When BiCdHK2 (#11) is calculated with r2SCAN with spin–orbit coupling, the spin splitting of the valence band is 0.00 meV, the k-linear spin-splitting coefficient of the valence band is 0.00 eV Å, the conduction-band spin splitting is 0.00 meV and the conduction-band spin-splitting coefficient α is 0.00 eV Å.
When C6H6AgNO2 (#14) is calculated with r2SCAN with spin–orbit coupling, the spin splitting of the valence band is 0.00 meV, the k-linear spin-splitting coefficient of the valence band is 0.00 eV Å, the conduction-band spin splitting is 0.00 meV and the conduction-band spin-splitting coefficient α is 0.00 eV Å.
We ran r2SCAN with spin–orbit coupling on S6Sb3Y (#11) and found that its spin splitting of the valence band is 0.00 meV, its k-linear spin-splitting coefficient of the valence band is 0.00 eV Å, its conduction-band spin splitting is 0.00 meV and its conduction-band spin-splitting coefficient α is 0.00 eV Å.
When triclinic CaGe2O5 is calculated with r2SCAN with spin–orbit coupling, the spin splitting of the valence band is 0.00 meV, the k-linear spin-splitting coefficient of the valence band is 0.00 eV Å, the conduction-band spin splitting is 0.00 meV and the conduction-band spin-splitting coefficient α is 0.00 eV Å.
We ran r2SCAN with spin–orbit coupling on AgPbOBr (P4/nmm) and found that its spin splitting of the valence band is 0.00 meV, its k-linear spin-splitting coefficient of the valence band is 0.00 eV Å, its conduction-band spin splitting is 0.00 meV and its conduction-band spin-splitting coefficient α is 0.00 eV Å.
We ran r2SCAN with spin–orbit coupling on Mg2InPaO6 (R3) and found that its spin splitting of the valence band is 44 meV, its k-linear spin-splitting coefficient of the valence band is 0.31 eV Å, its conduction-band spin splitting is 10 meV and its conduction-band spin-splitting coefficient α is 0.06 eV Å.
When Bi5Nb3O15 (#30) is calculated with r2SCAN with spin–orbit coupling, the spin splitting of the valence band is 0.00 meV and the conduction-band spin splitting is 0.00 meV.
We ran r2SCAN with spin–orbit coupling on Cl6CsIn3K2 (#12) and found that its spin splitting of the valence band is 0.00 meV, its k-linear spin-splitting coefficient of the valence band is 0.00 eV Å, its conduction-band spin splitting is 0.00 meV and its conduction-band spin-splitting coefficient α is 0.00 eV Å.
We ran r2SCAN with spin–orbit coupling on Ba2CaTe3 (#70) and found that its spin splitting of the valence band is 0.00 meV, its k-linear spin-splitting coefficient of the valence band is 0.00 eV Å, its conduction-band spin splitting is 0.00 meV and its conduction-band spin-splitting coefficient α is 0.00 eV Å.
When Cs2BrF (P4/nmm) is calculated with r2SCAN with spin–orbit coupling, the spin splitting of the valence band is 0.00 meV, the k-linear spin-splitting coefficient of the valence band is 0.00 eV Å, the conduction-band spin splitting is 0.00 meV and the conduction-band spin-splitting coefficient α is 0.00 eV Å.
When HgRb6S4 (#186) is calculated with r2SCAN with spin–orbit coupling, the spin splitting of the valence band is 15 meV, the k-linear spin-splitting coefficient of the valence band is 0.13 eV Å and the conduction-band spin splitting is 0.00 meV.
We ran r2SCAN with spin–orbit coupling on As4Hf3Ni3 (#220) and found that its spin splitting of the valence band is 65 meV and its conduction-band spin splitting is 0.00 meV.
We ran r2SCAN with spin–orbit coupling on AlO6WY (#163) and found that its spin splitting of the valence band is 0.00 meV, its k-linear spin-splitting coefficient of the valence band is 0.00 eV Å, its conduction-band spin splitting is 0.00 meV and its conduction-band spin-splitting coefficient α is 0.00 eV Å.
We ran r2SCAN with spin–orbit coupling on Al6Ca4O12Po (#217) and found that its spin splitting of the valence band is 0.00 meV and its conduction-band spin splitting is 0.00 meV.
When Tl3Pb2TaS6 (C2/m) is calculated with r2SCAN with spin–orbit coupling, the spin splitting of the valence band is 0.00 meV, the k-linear spin-splitting coefficient of the valence band is 0.00 eV Å, the conduction-band spin splitting is 0.00 meV and the conduction-band spin-splitting coefficient α is 0.00 eV Å.
When C16H16NOP (#4) is calculated with r2SCAN with spin–orbit coupling, the spin splitting of the valence band is 0.00 meV and the conduction-band spin splitting is 0.00 meV.
We ran r2SCAN with spin–orbit coupling on Rb2Se6TiY2 (#12) and found that its spin splitting of the valence band is 0.00 meV, its k-linear spin-splitting coefficient of the valence band is 0.00 eV Å, its conduction-band spin splitting is 0.00 meV and its conduction-band spin-splitting coefficient α is 0.00 eV Å.
When CdRb2S4Th (#10) is calculated with r2SCAN with spin–orbit coupling, the spin splitting of the valence band is 0.00 meV, the k-linear spin-splitting coefficient of the valence band is 0.00 eV Å, the conduction-band spin splitting is 0.00 meV and the conduction-band spin-splitting coefficient α is 0.00 eV Å.
We ran r2SCAN with spin–orbit coupling on PtS4Sn (#10) and found that its spin splitting of the valence band is 0.00 meV, its k-linear spin-splitting coefficient of the valence band is 0.00 eV Å, its conduction-band spin splitting is 0.00 meV and its conduction-band spin-splitting coefficient α is 0.00 eV Å.
When P2S6Sr (#15) is calculated with r2SCAN with spin–orbit coupling, the spin splitting of the valence band is 0.00 meV, the k-linear spin-splitting coefficient of the valence band is 0.00 eV Å, the conduction-band spin splitting is 0.00 meV and the conduction-band spin-splitting coefficient α is 0.00 eV Å.
When betaII-Li2O4SiZn is calculated with r2SCAN with spin–orbit coupling, the spin splitting of the valence band is 0.00 meV and the conduction-band spin splitting is 0.00 meV.
When hexagonal O2SY2 is calculated with r2SCAN with spin–orbit coupling, the spin splitting of the valence band is 0.00 meV, the k-linear spin-splitting coefficient of the valence band is 0.00 eV Å, the conduction-band spin splitting is 0.00 meV and the conduction-band spin-splitting coefficient α is 0.00 eV Å.
When F8KRe (#129) is calculated with r2SCAN with spin–orbit coupling, the spin splitting of the valence band is 0.00 meV, the k-linear spin-splitting coefficient of the valence band is 0.00 eV Å, the conduction-band spin splitting is 0.00 meV and the conduction-band spin-splitting coefficient α is 0.00 eV Å.
We ran r2SCAN with spin–orbit coupling on CsSr2Cl5 (Immm) and found that its spin splitting of the valence band is 0.00 meV, its k-linear spin-splitting coefficient of the valence band is 0.00 eV Å, its conduction-band spin splitting is 0.00 meV and its conduction-band spin-splitting coefficient α is 0.00 eV Å.